Calculations on the reaction Hf(C2H5)2* + 2 F* → Hf vacancy + HfF2(C2H5)2(g) at a top Hf atom (originally bonded to 6 F) on HfF₄(1̄11) surface (surface unit cell of 1.78 nm²) with RPBE//r2SCAN+rVV10 (remark: not checked against measurements) yield a desorption energy of the etching product of 0.59 eV.